| formula | space group | case | theory | remark | ionisation energy [eV] |
|---|---|---|---|---|---|
| monoclinic Pb<sub>4</sub>S<sub>3</sub>Se | P2<sub>1</sub>/m | (0 0 1) surface plane, 11.9 Å thick | DFT (r2SCAN) | - | 4.62 |
| tetragonal BaIn<sub>2</sub>Te<sub>4</sub> | P4/nbm | (1 0 1) surface plane, 13.6 Å thick | HSE12 | - | 5.91 |
| orthorhombic RbPS<sub>3</sub> | Immm | (1 1 0) surface plane, 21.4 Å thick | DFT (LDA) | - | 5.33 |
| PtS2Cl2 | C2/m | sheet, 3 layers | r2SCAN+rVV10 | - | 7.04 |
| ordered Ba0.5Ca0.5O | Pnma | (010) face, 3.7 Å slab | hybrid DFT (HSE06) | - | 3.07 |
| Ca4GeS5 | I4 | (100) surface, 13.3 Å film | DFT (r2SCAN) | - | 4.46 |
| tetragonal CsRb<sub>4</sub>Br<sub>5</sub> | I4/mmm | (1 1 0) surface plane, 13.9 Å thick | mBEEF | - | 6.21 |
| Mg3Hf2TiN6 | C2/m | (100) surface, 13.2 Å film | r2SCAN+D3(BJ)+SOC | - | 4.07 |
| Zn2GaPN4 | I-4 | (100) surface, 11.1 Å film | hybrid DFT (HSE06) | - | 6.89 |
| HgP2 | P43212 | (001) surface, 9.8 Å film | HISS | - | 5.31 |
| tetragonal Cd<sub>5</sub>Se<sub>4</sub>Te | I-4 | (1 0 0) surface plane, 14.6 Å thick | hybrid DFT (HSE06) | - | 6.05 |
| monoclinic HgSnS | P2<sub>1</sub>/m | (0 1 0) surface plane, 6.0 Å thick | PBEsol+D3(BJ) | doubtful | 4.93 |
| monoclinic YInSe<sub>3</sub> | P2<sub>1</sub>/m | (1 0 0) surface plane, 7.0 Å thick | DFT-PBEsol | - | 5.60 |
| Ba2Cu2O3 | - | (100) film, about 13 Å thick (on the ordered crystal's own axes), with Ca for the outermost Ba | rev-vdW-DF2 | - | 4.33 |
| trigonal Cd<sub>2</sub>ZnSe<sub>3</sub> | P31m | (10-10) surface plane, 18.8 Å thick | hybrid DFT (HSE06) | - | 6.29 |
| BiAlO3 | - | (100) film, about 8 Å thick (on the ordered crystal's own axes), with La for the outermost Bi | HSEsol | - | 6.34 |